Simulation summary

With HSE06-D3(BJ)//r2SCAN+rVV10, we obtain for the reaction O-H* + TaCl5 → O-TaCl4* + HCl (first ligand exchange) on m-HfO2(-111) surface with mixed hydroxylation, 2.3 bridging and 2.3 terminal OH per nm² (1.31 nm² slab cell) (remark: r2SCAN+rVV10 missed its lab check on barriers; other bonds change too; the saddle may be that of another motion) an activation barrier (from the adsorbed state) of 1.30 eV, a transition-state energy (relative to the separated reactants) of -2.08 eV, a reverse barrier (from an intermediate) of 0.26 eV and an overall barrier (largest rise from any state to a later one, desorption included) of 1.92 eV. With PBE0-D3(BJ)//ωB97X-D3(BJ), we obtain for the O⁻ + WI2⁺ ion-pair channel of gas-phase WOI2 under electron impact (remark: not checked against measurements) a thermochemical threshold energy at 0 K of 13.78 eV.